DFT results

LAK predicts that TiCuAg₃Al (Amm2) (remark: doubtful: it includes the strain energy of another functional's geometry) has a formation energy referenced to the Cmmm phases of TiCu₄Al and TiAg₄Al of 50.33 meV atom⁻¹.
r²SCAN+rVV10 predicts that a Sb atom occupying an In lattice site (site 1 of 2) in In₃Te₄ (R3̄m) (1 in 12) has an electronic density of states near the Fermi level (within about 0.4 eV) of 0.264 states/eV per atom.
GGA-PBEsol predicts that the (010) surface of Au₃In₅Sb (Imm2) (7.0 Å film) has a work function φ of 4.17 eV.
HSE03 gives the (001) surface of Y₂OS₂ (P2₁/c) (13.4 Å film) a conduction band minimum below the vacuum level of 3.23 eV.